Simulation summary

Zn6YCa5 (Cmmm, #65) by DFT-r2SCAN → volume 24.0 Å³ per atom
ZnMnHf2 (P4/mmm, #123) by DFT-r2SCAN → volume 16.8 Å³ per atom
CeNa2RbCl6 (R3, #146) by r2SCAN+U → volume 29.9 Å³ per atom
Co7Te4O12Br6 (C2/c, #15) by r2SCAN+U → volume 18.8 Å³ per atom
AuCuHf (P4/mmm, #123) by DFT-r2SCAN → volume 16.7 Å³ per atom
PtNi8W2 (C2/m, #12) by DFT-r2SCAN → volume 11.8 Å³ per atom
In3AgY6 (P21/m, #11) by DFT-r2SCAN → volume 27.3 Å³ per atom
Na4AuTl (Fmmm) by DFT-r2SCAN → volume 26.3 Å³ per atom
Ba2PuZrO6 (Fm-3m) by r2SCAN+U → volume 16.0 Å³ per atom
Sc2CoSi (Amm2) by DFT-r2SCAN → volume 17.4 Å³ per atom
Sn5In4 (C2/m, #12) by DFT-r2SCAN → volume 27.2 Å³ per atom
Pt9Si2Sb (P4/mmm, #123) by DFT-r2SCAN → volume 15.3 Å³ per atom
Cu3RhMg2 (R-3m, #166) by DFT-r2SCAN → volume 14.4 Å³ per atom
NbTiBaNaO6 (F-43m, #216) by DFT-r2SCAN → volume 12.5 Å³ per atom
Bi7Sb (Cm, #8) by r2SCAN+rVV10 → volume 35.0 Å³ per atom
double perovskite MoCrCa2O6 by r2SCAN+U → volume 11.3 Å³ per atom
Mn2RaF6 (P-31m, #162) by r2SCAN+U → volume 17.4 Å³ per atom
Mo2WTe2Se4 (P3m1, #156) by r2SCAN+rVV10 → volume 22.9 Å³ per atom
LuGaB2O6 (R-3, #148) by DFT-r2SCAN → volume 9.8 Å³ per atom
Fe2Hf3Si3 (Cmcm, #63) by DFT-r2SCAN → volume 15.4 Å³ per atom
TaNb3C4 (Cmmm) by DFT-r2SCAN → volume 11.2 Å³ per atom
Co3Lu2Si5 (C2/c, #15) by DFT-r2SCAN → volume 14.1 Å³ per atom
La2CoSnO6 (C2/m) by r2SCAN+U → volume 13.1 Å³ per atom
rubidium difluoroiodate (RbIO2F2) (Pca21, #29) by DFT-r2SCAN → volume 18.9 Å³ per atom